DFT results

According to r2SCAN+rVV10, the reaction Si3H8(g) → Si2H5* + SiH3* (dissociative adsorption) at two neighbouring rebonded atoms at a step's foot (bare Si and bare Si) on otherwise H-passivated Si(001)-2×1 surface with rebonded SB steps (4.73 nm² cell) (remark: this method missed its lab check on barriers; a barrierless path may exist) has an activation barrier (from the adsorbed state) of 0.24 eV, a transition-state energy (relative to the separated reactants) of -0.29 eV, a reverse barrier of 2.53 eV and an overall barrier (largest rise from any state to a later one) of 0.24 eV.